In2AlN3 (I-4m2); r2SCAN+rVV10; formation energy: -0.59 eV/atom
RaTiN2 (P4/nmm); r2SCAN+rVV10; formation energy: -1.47 eV/atom
Na3Ba2Th3F18 (Im-3m); r2SCAN+rVV10; formation energy: -4.08 eV/atom
YCuO3 (C2/m), NM calculation; r²SCAN; formation energy: -2.29 eV/atom